Computed values

| Crystal | Space group | System | Method | Electronic DOS in a window of about ±0.4 eV centered on the Fermi energy [states/eV per atom] |
|---|---|---|---|---|
| Ta4InC2P | P-6m2 | - | r2SCAN | 0.357 |
| orthorhombic HfFeB$_{4}$ (hafnium iron boride) | Cmmm, #65 | Ga dopant on a B site (site 2 of 3), substitution level 1/16 | SG4 | 0.374 |
| monoclinic ordered Zr$_{0.5}$Ti$_{0.5}$Se$_{2}$ | P2/m, #10 | Ta dopant on a Ti site, substitution level 1/4 | HSE06+D3(BJ) | 0.258 |
| tetragonal intermetallic SrAu$_{2}$ZnGa | I$\bar{4}$m2, #119 | In dopant on a Ga site, substitution level 1/5 | WC | 0.464 |
| hexagonal intermetallic HfPdNiAl | P$\bar{6}$m2, #187 | neutral antisite Al on the Pd sublattice, 32 atoms per supercell | LDA | 0.519 |
| Y3ScO | Pm-3m | neutral Y vacancy, 35-atom cell | PBEsol | 1.163 |
| orthorhombic intermetallic La$_{2}$Ir$_{5}$Ni$_{5}$ | Pmmm, #47 | - | r2SCAN-L | 0.954 |
| monoclinic intermetallic Mo$_{9}$Pt$_{2}$Ag | P2/m, #10 | neutral antisite Pt on the Mo sublattice (site 1 of 4), 24 atoms per supercell | PBEsol | 0.772 |